Simulation summary

CdS (P6₃mc) | GGA-PBEsol (remark: doubtful) | direction-averaged optical dielectric constant 6.376 | n_avg (long-wavelength limit, mean over directions) 2.525 [observed: CdS (phase not stated): refractive index = 2.5 (average index, visible); CdS (wurtzite, P63mc): electronic permittivity = 5.32 (298 K)]
K3NbO2SeS (Cmm2) | HSE | theoretical band gap 3.92 eV